Simulation summary

GdCa2O3 (No. 164), (10-11) face by r2SCAN+rVV10 -> E_vac − E_F 3.19 eV
FeCo4 (I4/m), (210) surface by DFT (r2SCAN) -> E_vac − E_F 4.60 eV
ErBi (Fm-3m), (100) surface by r2SCAN+rVV10 -> E_vac − E_F 4.05 eV
Pb3TlY2 (No. 65), (010) face by DFT (r2SCAN) -> E_vac − E_F 3.50 eV
Hf5Sb3 (No. 193), (0001) face by DFT (r2SCAN) -> E_vac − E_F 3.41 eV
LiNi4O5 (I4/m), (310) surface by DFT (r2SCAN) -> E_vac − E_F 4.59 eV
trinickel boride (Ni3B) (No. 62), (110) face, ISPIN = 1 by DFT (r2SCAN) -> E_vac − E_F 5.20 eV
Pd5B2 (No. 15), (201) face by RPBE -> E_vac − E_F 4.61 eV
Y2GaSe (Cmcm), (010) surface by DFT (r2SCAN) -> E_vac − E_F 3.10 eV
Pd3Sr2As3 (No. 71), (112) face by DFT (r2SCAN) -> E_vac − E_F 3.62 eV
Rh2DyP2 (No. 129), (111) face by DFT (r2SCAN) -> E_vac − E_F 4.35 eV
RhCrTi2 (No. 123), (001) face by DFT (r2SCAN) -> E_vac − E_F 3.92 eV
Ga2TcHf2 (No. 127), (110) face by DFT (r2SCAN) -> E_vac − E_F 3.90 eV
β-W-type InNb3, (211) face by DFT (r2SCAN) -> E_vac − E_F 4.01 eV
Hf3Si (No. 86), (211) face by DFT (r2SCAN) -> E_vac − E_F 4.14 eV
ZnRuTm (No. 62), (112) face by DFT (r2SCAN) -> E_vac − E_F 3.75 eV